crystal	space group	method	volume [Å³/atom]
Au3Bi	I4/mmm	PET-MAD-S 1.6 (machine-learned potential)	20.4